{"compound": "the gas-phase dissociation RhOCl → RhCl + O", "method": "B2GP-PLYP-D3(BJ)//ωB97X-D3(BJ)", "remark": "not checked against measurements", "bond dissociation energy at 0 K [eV]": 4.05}
{"compound": "the gas-phase dissociation MoCl3(PMe3)2 → MoCl2(PMe3)2 + Cl", "method": "r2SCAN-D4//ωB97X-D3(BJ)", "remark": "not checked against measurements; a ground state's spin is unsure", "bond dissociation energy at 0 K [eV]": 3.77}
{"compound": "gas-phase dissociation WO2(OMe)2 → WO(OMe)2 + O", "method": "PBE0-D3(BJ)//ωB97X-D3(BJ)", "remark": "not checked against measurements", "bond dissociation energy at 0 K [eV]": 6.92}
{"compound": "gas-phase dissociation SiCl3(dmp) → SiCl3 + dmp", "system": "dmp: 3-dimethylaminopropyl", "method": "PBE0-D3(BJ)//ωB97X-D3(BJ)", "remark": "not checked against measurements", "bond dissociation energy at 0 K [eV]": 3.78}
{"compound": "gas-phase dissociation RuCpEt(CO) → RuEt(CO) + Cp", "method": "ωB97M-V//ωB97X-D3(BJ)", "remark": "not checked against measurements", "bond dissociation energy at 0 K [eV]": 4.10}
{"compound": "gas-phase dissociation HfMeCl → HfCl + CH3", "method": "ωB97M-V//ωB97X-D3(BJ)", "remark": "not checked against measurements", "bond dissociation energy at 0 K [eV]": 3.07}
{"compound": "reaction Mg(NCO)2(g) → Mg(NCO)(g) + NCO(g)", "method": "CCSD(T)//ωB97X-D3(BJ)", "remark": "not checked against measurements", "bond dissociation energy at 0 K [eV]": 4.82}
{"compound": "gas-phase dissociation SiEt(OMe) → Si(OMe) + C2H5", "method": "ωB97M-V//ωB97X-D3(BJ)", "remark": "not checked against measurements", "bond dissociation energy at 0 K [eV]": 3.01}
{"compound": "gas-phase dissociation W(SiMe3)F5 → W(SiMe3)F4 + F", "method": "PBE0-D3(BJ)//ωB97X-D3(BJ)", "remark": "not checked against measurements", "bond dissociation energy at 0 K [eV]": 4.21}
{"compound": "the gas-phase dissociation TaO(OH) → Ta(OH) + O", "method": "ωB97M-V//ωB97X-D3(BJ)", "remark": "not checked against measurements; spin-contaminated", "bond dissociation energy at 0 K [eV]": 7.99}
{"compound": "gas-phase dissociation ZrCpMe3 → ZrMe3 + Cp", "method": "ωB97M-V//ωB97X-D3(BJ)", "remark": "not checked against measurements", "bond dissociation energy at 0 K [eV]": 4.50}
{"compound": "the gas-phase dissociation SiCl3(SH) → SiCl3 + SH", "method": "r2SCAN-D4//ωB97X-D3(BJ)", "remark": "not checked against measurements", "bond dissociation energy at 0 K [eV]": 3.62}